Calculated properties

Q: What does r2SCAN+rVV10 give for Ca2GeBr6 [P-31m]?
A: The single-layer thickness (outermost atoms, center to center) is 3.14 angstrom, the layer strain upon isolation from the bulk is 0.0 %, the interlayer distance in the bulk crystal is 6.27 angstrom and the closest atomic contact between neighboring layers is 3.91 angstrom.